Simulation summary

## a shorted capacitor of polar (Pca21) Hf0.5Zr0.5O2 (001) on Ti-ended TiN(111) and under Ta(110), 8 cation planes thick, ordered alloy, rock-salt TiN and bcc Ta strained to fit the film, abrupt single-domain model, polarization counted from cubic fluorite, polarized toward the top interface, planes counted from the interface that the polarization points away from
r2SCAN+rVV10 results
remark: not checked against measurements
density of states at the Fermi level in cation plane 1: 0.20 per eV per cation
density of states at the Fermi level in cation plane 2: 0.0087 per eV per cation
density of states at the Fermi level in cation plane 3: 0.00091 per eV per cation
density of states at the Fermi level in cation plane 4: 8e-05 per eV per cation
density of states at the Fermi level in cation plane 5: 8.5e-05 per eV per cation
density of states at the Fermi level in cation plane 6: 0.0011 per eV per cation

## short-circuited VN(111)/Hf0.5Zr0.5O2(001)/VN(111) capacitor with a polar Pca2_1 film and V-terminated electrodes, 8 cation planes thick, ordered alloy, rock-salt VN strained to fit the film, abrupt single-domain model, polarization counted from cubic fluorite, polarized from bottom to top, with one O moved from the film's outermost layer into the electrode at the top interface, one per 79 Å², neutral cell, planes counted from the interface that the polarization points away from
r2SCAN+rVV10 results
remark: not checked against measurements; an electrode reconstructed; the vacancy moved or changed its form; the defect may be spread over several sites
density of states at the Fermi level in cation plane 1: 0.10 per eV per cation
density of states at the Fermi level in cation plane 2: 0.0046 per eV per cation
density of states at the Fermi level in cation plane 3: 0.00047 per eV per cation
density of states at the Fermi level in cation plane 4: 4.2e-05 per eV per cation
density of states at the Fermi level in cation plane 5: 5.9e-05 per eV per cation
density of states at the Fermi level in cation plane 6: 0.00073 per eV per cation

## short-circuited Ir(111)/Hf0.5Zr0.5O2(111)/Ir(111) capacitor with the film in the ferroelectric Pca2_1 phase, 6 cation planes thick, ordered alloy, fcc Ir strained to fit the film, abrupt single-domain model, polarization counted from cubic fluorite, with 1/2 H added for each outermost cation at its top interface, polarized away from the top interface, planes counted from the interface that the polarization points away from
r2SCAN+rVV10 results
remark: not checked against measurements
density of states at the Fermi level in cation plane 1: 0.026 per eV per cation
density of states at the Fermi level in cation plane 2: 0.0015 per eV per cation
density of states at the Fermi level in cation plane 3: 9.4e-05 per eV per cation
density of states at the Fermi level in cation plane 4: 0.00014 per eV per cation
density of states at the Fermi level in cation plane 5: 0.0032 per eV per cation
density of states at the Fermi level in cation plane 6: 0.059 per eV per cation

## shorted metal-ferroelectric-metal structure of Pca2_1 ZrO2(001) with W(110) as top and bottom electrodes, 8 cation planes thick, bcc W strained to fit the film, abrupt single-domain model, polarization counted from cubic fluorite, with 1 O removed for each outermost cation at its top interface, polarized away from the top interface, planes counted from the interface that the polarization points away from
r2SCAN+rVV10 results
remark: not checked against measurements
density of states at the Fermi level in cation plane 1: 0.34 per eV per cation
density of states at the Fermi level in cation plane 2: 0.015 per eV per cation
density of states at the Fermi level in cation plane 3: 0.0014 per eV per cation
density of states at the Fermi level in cation plane 4: 0.00012 per eV per cation
density of states at the Fermi level in cation plane 5: 4.6e-05 per eV per cation
density of states at the Fermi level in cation plane 6: 0.00045 per eV per cation